Simulation summary

compound & symmetry & theory & result \\
\hline
Ag₂In₂Te₃Se & C2 & r²SCAN+rVV10 & elastic modulus c11 64.1 GPa; elastic modulus c12 41.0 GPa; elastic modulus c13 33.9 GPa; elastic modulus c22 57.8 GPa; elastic modulus c23 41.5 GPa; elastic modulus c33 62.9 GPa \\
Ce₂Te₄O₁₁ & C2/c & r²SCAN+U & elastic modulus c44 35.1 GPa; elastic modulus c55 38.4 GPa; elastic modulus c66 39.6 GPa; elastic modulus c15 -16.5 GPa; elastic modulus c25 -11.1 GPa; elastic modulus c35 -18.6 GPa \\
Y₅Bi₃ & Pnma & r²SCAN+rVV10 & elastic modulus c11 113 GPa; elastic modulus c12 40.9 GPa; elastic modulus c13 33.3 GPa; elastic modulus c22 119 GPa; elastic modulus c23 37.9 GPa; elastic modulus c33 110 GPa \\
La₄Zr₃O₁₂ & P1 & r2SCAN & elastic modulus c44 54.7 GPa; elastic modulus c55 59.3 GPa; elastic modulus c66 73.8 GPa; elastic modulus c14 1.9 GPa; elastic modulus c15 15.2 GPa; elastic modulus c16 -6.3 GPa \\